Simulation summary

| formula | space group | system | functional | remark | result |
|---|---|---|---|---|---|
| BaNi3Ge2 | P63/mmc | neutral Ge-on-Ni antisite (12-fold site), 36-atom cell | hybrid DFT (HSE06) | - | DOS near EF (about ±0.4 eV) 0.454 states/eV per atom |
| TiNbMn4 | P-3m1, #164 | - | DFT (r2SCAN) | doubtful: the cells may be in different spin or electronic states, so their differences needn't come from the stated change | ΔHf 0.1 eV/atom |
| GdCo2B2C | I4/mmm | (100) surface, 7.0 Å film | DFT-PBEsol | - | avg. NN distance rNN 1.818 angstrom; vertical distance between the film's topmost and bottommost nuclei 5.550 angstrom; shortest nearest-neighbor distance 1.461 angstrom |
| PtSe2 | R-3m | sheet, 1 layer | r2SCAN+rVV10 | - | ΔHf -0.4 eV/atom |